Calculations on the reaction Co(tmeda)Cl2* → Co(CH3N(CH2)CH2CH2N(CH3)CH3)Cl2* + H* on Co/Si-terminated CoSi2(110) (tmeda: tetramethylethylenediamine) with r2SCAN+rVV10//rev-vdW-DF2 (remark: the same calculation in rev-vdW-DF2 missed its lab check) yield an activation barrier from the adsorbed reactant of 1.20 eV and an energy of the transition state relative to the gas-phase reactant of -0.68 eV. With rev-vdW-DF2, we obtain for the reaction Ir(hfac)(CO)2* → Ir(CO)2* + hfac* on Ir(211) precovered with 5.5 CH3 per nm² (1.82 nm² cell, hfac: hexafluoroacetylacetonate) (remark: this method missed its lab check on clean surfaces' barriers) an activation barrier from the adsorbed reactant of 0.48 eV, an energy of the transition state relative to the gas-phase reactant of -2.17 eV and an energy of the transition state less that on the clean surface, both relative to the gas of 1.73 eV. Calculations on CH₃NCH* → CH₂NCH* + H* on Pt(111) with RPBE//rev-vdW-DF2 yield an activation barrier from the adsorbed reactant of 1.10 eV. With r2SCAN+rVV10//rev-vdW-DF2, we obtain for the reaction Si₃H₈* → SiH₃SiHSiH₃* + H* on Si-terminated Mo₃Si(110) precovered with 3.7 N(CH₃)₂ per nm² (1.35 nm² cell) (remark: the same calculation in rev-vdW-DF2 missed its lab check on clean surfaces' barriers; the layer rearranges into a higher form than its reference, and a lower one may exist; an adsorbate has partly split; the search may have missed a lower arrangement of the layer) an activation barrier from the adsorbed reactant of 0.05 eV and a reverse activation barrier from the separately adsorbed products of 0.62 eV. Calculations on the reaction OH* → H* + O* on Si/Ti-terminated C54-TiSi2(131) (axes a < b < c) with r2SCAN+rVV10//rev-vdW-DF2 (remark: the same calculation in rev-vdW-DF2 missed its lab check; the surface itself rearranges) yield an activation barrier from the adsorbed reactant of 0.90 eV. Calculations on MoO₂F₂* → MoO₂F* + F* on Mo(110) precovered with 10.7 NH/nm² (1.12 nm² cell) with rev-vdW-DF2 (remark: this method missed its lab check on clean surfaces' barriers; the layer rearranges into a higher form than its reference, and a lower one may exist; the barrier may be too high, as the path starts above the reactants' lowest state) yield an activation barrier from the adsorbed reactant of 0.97 eV. Calculations on the reaction Co(iPr-dad)2* → Co(CH3CH(CH3)NCHCNCH(CH3)CH3)(iPr-dad)* + H* on Co/Si-terminated CoSi(100) precovered with 1.9 N(CH3)2 per nm² (1.56 nm² cell, iPr-dad: 1,4-diisopropyl-1,4-diazabutadiene) with rev-vdW-DF2 (remark: this method missed its lab check on clean surfaces' barriers) yield an activation barrier from the adsorbed reactant of 0.50 eV and an energy of the transition state less that on the clean surface, both relative to the gas of 0.51 eV. Calculations on the reaction AlCl3* → AlCl2* + Cl* on Al/Ni-terminated NiAl(110) precovered with 2.4 dmap per nm² (1.64 nm² cell, dmap: 1-dimethylamino-2-propoxide) with rev-vdW-DF2 (remark: this method missed its lab check on clean surfaces' barriers; the layer has a lower arrangement that the search missed; the saddle has no imaginary mode on a rigid slab; the layer rearranges into a higher form than its reference, and a lower one may exist) yield an activation barrier from the adsorbed reactant of 0.07 eV. With optB88-vdW//rev-vdW-DF2, we obtain for the reaction Mo(N(CH3)2)4* → Mo(N(CH3)2)3* + N(CH3)2* on Si-terminated tetragonal MoSi2(112) precovered with 1.2 N(CH3)2 per nm² (1.65 nm² cell) (remark: the same calculation in rev-vdW-DF2 missed its lab check on clean surfaces' barriers; the saddle has no imaginary mode on a rigid slab; the barrier may be too low, as DFT didn't follow the whole path) an activation barrier from the adsorbed reactant of 0.00 eV, a reverse activation barrier from the separately adsorbed products of 2.30 eV and an energy of the transition state relative to the gas-phase reactant of -3.32 eV. With r2SCAN+rVV10//rev-vdW-DF2, we obtain for the reaction Al(CH3)3* → Al(CH3)2* + CH3* on Al/Sc-terminated Al3Sc(111) precovered with 2.5 Me-amd per nm² (2.03 nm² cell, Me-amd: N,N'-dimethylacetamidinate) (remark: the same calculation in rev-vdW-DF2 missed its lab check on clean surfaces' barriers; the layer rearranges into a higher form than its reference, and a lower one may exist; the barrier may be too high, as the path starts above the reactants' lowest state; the surface itself rearranges) an activation barrier from the adsorbed reactant of 0.79 eV. With rev-vdW-DF2, we obtain for Hf(CH₃O)(CH₃)(ads) → Hf(CH₃O)(ads) + CH₃(ads) on mixed-terminated (Hf/N) HfN(100) (remark: this method missed its lab check) an activation barrier from the adsorbed reactant of 1.49 eV. Calculations on the reaction Si2Cl6* → 2 SiCl3* on Si-terminated PtSi(011) (axes b < a < c) precovered with 5.7 Cl per nm² (1.58 nm² cell) with rev-vdW-DF2 (remark: this method missed its lab check on clean surfaces' barriers; the surface itself rearranges; the layer rearranges into a higher form than its reference, and a lower one may exist; a lower path, on which other bonds change too, may exist) yield an activation barrier from the adsorbed reactant of 3.69 eV.